DFT results

formula  space group  case  functional  remark  result
Ge$_2$La$_2$Sc  -  thin film exposing the (100) face, about 8 Å thick, orientation given in the ordered crystal's axes, with yttrium in place of the outermost lanthanum  r2SCAN  -  work function 3.01 eV
(100)-oriented trititanium aluminide surface  I4/mmm  5.9 Å thin film  HSE12s  doubtful: it includes the strain energy of another functional's geometry  surface energy 2.03 J/m²
ScZn3InO6  R3m  neutral Zn vacancy (site 3 of 3), 33-atom cell  HSE06  -  computed widest gap near the Fermi level 2.251 eV; computed gap between filled and empty levels 0.058 eV; net spin moment of the cell 2 μB; largest spin moment on one atom 0.316 μB
InGaAlP3  Cc  neutral Al vacancy, 36-atom cell  PBEsol+D3  doubtful: the moment doesn't fit the electron count, so bands are partly filled on this k-mesh  computed widest gap near the Fermi level 0.359 eV; computed gap between filled and empty levels 0.000 eV
(100)-oriented molybdenum monoboride surface  I4$_1$/amd  7.8 Å thin film  HSE12s  doubtful: it includes the strain energy of another functional's geometry  surface energy 4.15 J/m²
ZrTi2Sn2S10  C2/m  sheet, 1 layer  r2SCAN+D3(BJ)  -  electron affinity 5.83 eV
AuCuSn$_2$  P$\bar{1}$  point defect As$_{\mathrm{Sn}}$ (site 3 of 3), 1-in-12 replacement  HSE06  -  density of states within about 0.4 eV of the Fermi level 0.322 states/eV per atom
chalcopyrite CuAlS2  I-42d  Te substituting for Cu, 1 in 8  PBEsol  doubtful  net spin moment of the cell 0.333 μB; largest spin moment on one atom 0.076 μB